{"compound": "monoclinic Sr₂ScTaO₆", "space_group": "C2/m", "system": "Ca_Sr defect, 1/6 substitution", "method": "r2SCANh", "calculated maximum gap around the Fermi energy [eV]": 4.886, "calculated gap between the highest occupied and lowest unoccupied levels [eV]": 4.886}
{"compound": "orthorhombic La₂IrGe₃", "space_group": "Fmmm", "system": "Pd_Ir defect, 1/4 substitution", "method": "DFT (LDA)", "N(E) within ~0.4 eV of E_F [states/eV per atom]": 0.479}
{"compound": "orthorhombic MgCd₂Hg₂Te₅(010)", "space_group": "Imm2", "system": "t_film = 6.9 Å", "method": "optB88-vdW", "remark": "doubtful: it includes the strain energy of another functional's geometry", "surface energy per unit area [J m-2]": 0.37}
{"compound": "YNiSiN", "space_group": "P4/nmm", "system": "(100) surface, 7.2 Å film", "method": "DFT (PBEsol)", "N(E) within ~0.2 eV of E_F [states/eV per atom]": 0.564}
{"compound": "tetragonal BaSr₂Hf₃O₉", "space_group": "P4/mmm", "system": "Srᵢ⁰ defect, 30-atom supercell, elemental reference states", "method": "PET-OMat-S (machine-learned potential)", "energy of formation [eV]": 6.93}
{"compound": "monoclinic Cd₅ZnS₆", "space_group": "Pm", "system": "V_Cd⁰ defect (site 2 of 5), 24-atom simulation cell", "method": "DFT (r2SCAN)", "average nearest-neighbor outward relaxation at the defect site [Å]": -0.047, "displacement d_max of the most displaced host atom [Å]": 0.099}
{"compound": "rhombohedral SrHfP₂(112̄0)", "space_group": "R3m", "system": "t_film = 11.5 Å", "method": "DFT (r2SCAN)", "surface energy per unit area [J m-2]": 0.97}
{"compound": "hexagonal Ag₃Sn(0001)", "space_group": "P6₃/mmc", "system": "t_film = 9.5 Å", "method": "DFT (PBEsol)", "N(E) within ~0.2 eV of E_F [states/eV per atom]": 0.257}
{"compound": "MgNi2AsO6", "space_group": "R3", "system": "Te substituting for As, 1 in 4", "method": "OFR2", "N(E) within ~0.4 eV of E_F [states/eV per atom]": 0.211, "spin polarisation near the Fermi level [%]": 98.73, "net spin magnetisation per cell [Bohr magnetons]": 13, "maximum spin magnetic moment on a single atom [Bohr magnetons]": 1.507}
{"compound": "B2 VRu", "system": "Pt_V defect, 1/16 substitution", "method": "r2SCAN-L", "remark": "doubtful: it includes the strain energy of another functional's geometry", "ΔE_sub [eV]": -0.40}
{"compound": "monoclinic Ge₂PtS₂Te₂", "space_group": "C2/m", "system": "sheet, 3-layer stack", "method": "HSE06+D3", "nearest-neighbor distance averaged over all atoms [Å]": 2.432, "thickness t measured between outermost atomic centres [Å]": 21.90, "mean interlayer distance [Å]": 7.976}
{"compound": "cubic Cs₂KIrH₆", "space_group": "Fm3̄m", "system": "V_Cs⁰ defect, 40-atom supercell, elemental reference states", "method": "DFT (r2SCAN)", "energy of formation [eV]": 3.14}
{"compound": "MgZn5S5Se", "space_group": "R3m", "system": "neutral Zn interstitial, 36-atom cell", "method": "hybrid DFT (HSE06)", "displacement d_max of the most displaced host atom [Å]": 0.165}
{"compound": "orthorhombic BeGePAs", "space_group": "I2₁2₁2₁", "system": "Be_As⁰ defect, 64-atom supercell, elemental reference states", "method": "DFT (r2SCAN)", "energy of formation [eV]": 2.99}
{"compound": "monoclinic SnGeTe₂S₂", "space_group": "C2", "method": "DFT (PBEsol)", "average distance d_avg from S to the 2 nearest atoms [Å]": 2.350, "average distance d_avg from Te to the 2 nearest atoms [Å]": 2.665}
{"compound": "tetragonal WRhPtNi(100)", "space_group": "I4̄m2", "system": "t_film = 3.8 Å", "method": "hybrid DFT (HSE06)", "N(E) within ~0.2 eV of E_F [states/eV per atom]": 0.736}
{"compound": "orthorhombic SnGe₁₅", "space_group": "Amm2", "system": "V_Ge⁰ defect (site 4 of 11), supercell of 32 atoms, under tin-rich conditions", "method": "DFT (LDA)", "remark": "doubtful", "energy of formation [eV]": 2.39}
{"compound": "orthorhombic Mo₂IrRh₅", "space_group": "Amm2", "method": "DFT (r2SCAN)", "N(E) within ~0.4 eV of E_F [states/eV per atom]": 0.756}
{"compound": "cubic MoCr(110)", "space_group": "Pm3̄m", "system": "t_film = 6.3 Å", "method": "DFT (PBEsol)", "surface energy per unit area [J m-2]": 3.30}
{"compound": "monoclinic In₂Te(001)", "space_group": "C2/m", "system": "t_film = 12.6 Å", "method": "hybrid DFT (HSE06)", "remark": "doubtful", "work function φ [eV]": 4.28}
{"compound": "monoclinic CoVO₄(100)", "space_group": "C2/m", "system": "t_film = 11.0 Å", "method": "DFT (LDA)", "remark": "doubtful: it includes the strain energy of another functional's geometry", "surface energy per unit area [J m-2]": 1.34}
{"compound": "tetragonal BaCa₃Pd", "space_group": "I4mm", "system": "Ca_Ba⁰ defect, 25-atom supercell, elemental reference states", "method": "WC", "energy of formation [eV]": -0.05}
{"compound": "hexagonal SrRuGe₃(112̄0)", "space_group": "P6₃/mmc", "system": "t_film = 9.2 Å", "method": "DFT (PBEsol)", "N(E) within ~0.2 eV of E_F [states/eV per atom]": 0.523}
{"compound": "orthorhombic NaBi₃O₄Br₂(110)", "space_group": "Amm2", "system": "t_film = 3.9 Å", "method": "N12", "IP [eV]": 5.52}
{"compound": "monoclinic CdAl₄As₄Se", "space_group": "Cm", "method": "TM", "orientationally averaged effective hole mass (harmonic average) [m_0]": 0.293, "median ħω of optical transitions [eV]": 4.545}
{"compound": "trigonal Ca₂CdI₆", "space_group": "P3̄1m", "method": "rVV10", "calculated maximum gap around the Fermi energy [eV]": 2.002, "calculated gap between the highest occupied and lowest unoccupied levels [eV]": 2.002}
{"compound": "cubic Mg₃CdS₄", "space_group": "P4̄3m", "system": "Se_S defect, 1/16 substitution", "method": "hybrid DFT (HSE06)", "ΔE_sub [eV]": 0.29}
{"compound": "TaNi2P2", "system": "(11-20) film, about 15 Å thick (on the ordered crystal's own axes)", "method": "hybrid DFT (HSE06)", "N(E) within ~0.2 eV of E_F [states/eV per atom]": 0.351}
{"compound": "tetragonal ZrNi₂Si₂", "space_group": "I4/mmm", "system": "Ir_Si defect, 1/10 substitution", "method": "SevenNet-0 (machine-learned potential)", "ΔE_sub [eV]": 0.92}
{"compound": "orthorhombic SrLaSi₃(001)", "space_group": "Cmcm", "system": "t_film = 14.1 Å", "method": "r2SCAN+SOC", "remark": "doubtful: it includes the strain energy of another functional's geometry", "surface energy per unit area [J m-2]": 0.65}
{"compound": "HfPdZn4", "space_group": "P4/mmm", "system": "neutral Zn vacancy (13-fold site), 24-atom cell", "method": "hybrid DFT (HSE06)", "N(E) within ~0.4 eV of E_F [states/eV per atom]": 0.421}
{"compound": "rhombohedral Ba₂Pd₃In", "space_group": "R3̄m", "system": "In_Ba⁰ defect, 24-atom supercell, elemental reference states", "method": "SevenNet-0 (machine-learned potential)", "energy of formation [eV]": 0.43}